the second transition state in the aqueous cleavage of the Sc-O bond of Sc(OH)2(H2O)-OSi(OH)3 (a cluster model of a silicate of Sc) by HF2⁻ (3 further explicit waters, etchant at 1 mol/L, a path on which the metal first binds the new group; at this point: Sc-F forms) was studied in B3LYP-D4/C-PCM, where its Sc–O distance to the leaving group equals 2.008 Å, its abs(ν_imag) equals 64 cm⁻¹, its length of the forming Sc–F bond equals 3.230 Å and its angle θ between the incipient bond and the bond to the leaving group (LG) equals 75 deg.
the first-order saddle point on the gas-phase ligand-exchange pathway from Sn(CH3)4 + SiH2Cl2 to Sn(CH3)3Cl + SiH2ClCH3 (on the S = 0 spin surface) was studied in ωB97X-D3(BJ), where its Sn-C distance (breaking bond) equals 2.34 Å, its Mayer bond order for the Sn-C bond being cleaved equals 0.50, its Si-Cl distance (breaking bond) equals 2.24 Å, its Mayer bond order for the Si-Cl bond being cleaved equals 0.85, its length of the forming Sn–Cl bond equals 3.42 Å and its Mayer bond order of the forming Sn-Cl bond equals 0.09.
A substitutional Re impurity at the Ga site in β-Ga2O3 in #12 (Ga site, CN = 6 (O), d_avg = 2.00 Å, M = 0 μB (q = +4), 1 μB (q = +3), metastable at q = +4) was studied in hybrid DFT (HSE06) (remark: such energies were too low in their lab check), where its vertical emission energy for recombination of a conduction band electron with the defect in charge state +4 equals 2.62 eV.
Within r²SCAN+rVV10, a Si atom (in C5H13O2Si; bonded to 2 O and C, and to W of the surface) of reacted Si(nPr)(OMe)3 (split into C5H13O2Si (on W) and CH3O (on W)) on clean W(110) (θ = 0.67 nm⁻²) (remark: other products may be lower) is found to have a Si–O bond length of 1.74 Å, a Si–C bond length of 1.88 Å, a bond length between adsorbate Si and surface W of 2.52 Å and a vertical position with respect to the top non-H surface atom prior to adsorption of 2.2 Å.
Within optB88-vdW//rev-vdW-DF2, the reaction MoCp2Cl2* + B* → MoCp2Cl* + BCl* on Mo(110) precovered with 24.0 B per nm² (1.75 nm² cell) (remark: the same calculation in rev-vdW-DF2 missed its lab check on clean surfaces' barriers; the search may have missed a lower arrangement of the layer; the path may rise further; only an estimate, as no saddle converged) is found to have a ΔE‡ from the separately adsorbed reactants of 1.12 eV.
Within LAK on r²SCAN geometries, an O atom (bonded to 2 Ga and 1 Zn; 3.21 Å from the defect) at an O vacancy holding one H (charge -1; as H on metal; the missing O was bonded to 2 Ga and 1 Zn; nearest metals Ga at 1.5 Å, Ga at 1.7 Å, Zn at 2.3 Å, Ga at 3.2 Å and Ga at 3.3 Å) in amorphous multicomponent oxide with In, Ga and Zn cations in a mole ratio of 1:3:2 (remark: such values missed their lab check; a learned potential made the glass; metals trap two of the electrons, and in HSE06 such forms are almost never as stable as charge +1) is found to have a ¹⁷O quadrupolar coupling constant C_Q of 4.17 MHz.
Within r²SCAN+rVV10, the band of the Si-O stretch of OH bonded to Si (the lower in wavenumber of 2 such; 2 modes per cell) at the reacting site after the step O-Ru(C5H5)(CO)2* + H2O → O-Ru(OH)(CO)2* + CpH (earlier: RuCpEt(CO)2 binds at O-H and loses Et as C2H6) on hydroxylated α-cristobalite SiO2(101) (single silanols, 4.9 OH/nm²) (A_cell = 1.6 nm²) (remark: not checked against measurements; the product may have lower forms) is found to have an integrated IR absorption intensity per cell, polarised along the surface normal of 130 km/mol.
The Ga–Be complex (Ga(As)–Be(Ga)) in GaAs (charge +1, atom: As with 1 Be at 2.22 Å and 3 Ga at 2.47 to 2.52 Å, 2.2 Å from the defect) was studied in DFT (r2SCAN) (remark: the ground state's spin is unsure), where its net Bader charge on As in the ground state equals -1.03 e and its As Bader charge variation ΔQ with respect to the perfect lattice equals -0.36 e.
Within DFT (r2SCAN), polar orthorhombic (Pca21) Hf0.5Zr0.5O2 with Ca on 3.12% of the cation sites and W on 3.12% of the cation sites (cell and ions relaxed to zero stress, single Hf15Zr15CaWO64 SQS cell, single-domain state, 1 along the long axis, 3 along P measured from the fluorite phase) (remark: not checked against measurements) is found to have a piezoelectric tensor element e33 of -1.54 C m⁻², a piezoelectric tensor element e31 of -2.48 C m⁻², a piezoelectric tensor element e32 of -1.79 C m⁻², a piezoelectric tensor element e15 of -0.38 C m⁻² and a piezoelectric tensor element e24 of 0.66 C m⁻².
An O atom (bonded to 3 Ga; 3.27 Å from the defect) at interstitial H (charge +1; as a hydroxyl; nearest metals Ga at 2.4 Å, Ga at 2.4 Å, In at 2.8 Å, In at 2.9 Å and Ga at 3.0 Å) in amorphous In-Ga oxide (In:Ga = 1:1) was studied in DFT (r2SCAN) (remark: such values missed their lab check; a learned potential made the glass; includes a lasting rearrangement of the glass), where its ¹⁷O quadrupolar coupling constant C_Q equals 3.93 MHz and its quadrupolar asymmetry equals 0.72.
Within CCSD(T)//ωB97X-D3(BJ), the gas-phase ion-pair formation e⁻ + Ta(NEt)Br3 → Ta(NEt)Br2⁺ + Br⁻ + e⁻ (remark: not checked against measurements) is found to have a thermodynamic threshold energy at 0 K of 8.58 eV.
The reaction Si-O + NH3 → Si-NH2 + H-O of one molecule with one Si-O bond in B-doped silica glass with B/Si = 4/15 (simulated as Si30B8O72) (at one 1.62 Å bond picked for a low transition state, with the attacked Si bonded to 4 O, and the leaving O to 1 B and 1 Si at an angle of 126° to the bond, with the molecule beside it, before it reacts) was studied in r²SCAN+rVV10 (remark: the glass is a bond-switching model), where its Bader atomic charge Q of the attacked silicon centre equals 3.27 e, its partial charge (Bader) on the leaving O equals -1.62 e, its Bader charge on the N atom of the molecule equals -1.18 e and its q_Bader(transferred H) equals 0.39 e.
An Al atom (bonded to 5 O at 1.78 to 1.98 Å; 6.4 Å from the defect's centre; 2.1 Å into the amorphous Al2O3 from the interface) at interstitial H (charge -1; 2.3 Å into the amorphous HfO2 from the interface) in a stack of a-HfO2-coated a-Al2O3 was studied in PBEsol ΔSCF on HSE06 geometries (remark: atoms' shifts narrowly missed their lab check; one small model of the interface; the frozen core made Al's shifts 12% off in test molecules), where its XPS binding-energy shift of Al 2p from the same atom's defect-free value equals -0.11 eV, its Al 2p core-level shift in the initial-state approximation, with respect to the same atom in the absence of the defect equals -0.11 eV and its Al 2p ΔBE, final-state part (with defect minus without, same atom) equals 0.00 eV.
the reaction Ti(CH3CH(CH3)O)2* → Ti(CH3CH(CH2)O)(CH3CH(CH3)O)* + H* on Si/Ti-terminated Ti5Si3(0001) was studied in optB88-vdW//rev-vdW-DF2 (remark: this method puts whole depositions too far uphill; the program warned about an electronic state), where its reaction energy at infinite separation of the adsorbed species equals -1.50 eV.
Within DD-r²SCAN, the O–W complex (O(i)–W(In)) in InGaZnO4 in #10 (cation-ordered model, 6-fold O-coordinated In site, mean neighbour distance 2.19 Å, spin moment 0 μB at charge +3 and 1 μB at charge +2, higher-energy local minimum at charge +2) (remark: one charge is never the lowest (negative U)) is found to have a triple donor level (3+/2+) above Ev of 2.61 eV and a triple donor level (3+/2+) below Ec of 1.48 eV.
The Li–Mg complex (Li(i)–Mg(Hf)) in m-HfO2 (charge 0, spin 1/2, about C1 symmetry, nucleus: Mg with 6 O at 2.01 to 2.27 Å and 1 Li at 2.35 Å, part of the defect, 2.26 Å from the atom with the most spin) was studied in r²SCAN on HSE06 geometries (remark: this charge is never the stable one), where its ²⁵Mg nuclear quadrupole coupling constant equals 6.62 MHz and its net unpaired spin inside the atomic Voronoi polyhedron equals -0.004 electrons.